crystal; symmetry; case; theory; remark; result
Pd4Pt3Hf(010) surface; Immm; 9.9 Å film; BEEF-vdW; -; density of electronic states g(E) within roughly 0.2 eV on either side of the Fermi level 0.835 states/eV per atom
ZnSiO3 (zinc metasilicate); Pnc2; -; DFT-PBEsol; -; "polycrystalline shear wave velocity 4.158 km/s; Debye temperature from elastic wave velocities 674.1 K"
BiAuCa; R-3m; neutral Au(Bi), 24-atom cell, from the pure elements; PET-OMAD-S (machine-learned potential); -; energy of formation 0.9 eV
AlGa2Sb3(100) surface; Cmc2_1; 6.5 Å film; DFT-HSE06; -; theoretical band-gap energy 1.2 eV
Zn5Au2Co; -; (100)-oriented film, about 8 Å thick (on the ordered crystal's own axes), with Ag for the outermost Au; DFT-HSE06; -; magnetic moment 0.2 Bohr magnetons per atom
Au3Ca2Sr(101) surface; P4/mmm; 3.4 Å film; MS-B86bl; doubtful: it includes the strain energy of another functional's geometry; surface energy 0.8 J/m^2
In4P3As; -; (11-20) film, about 10 Å thick ({110} on the underlying cubic axes), with Sb for the outermost As; DFT-HSE06; -; E_vac − E_VBM 5.4 eV
NiPt3W(001) surface; C2/c; 8.8 Å film; DFT-r2SCAN; -; surface energy 2.1 J/m^2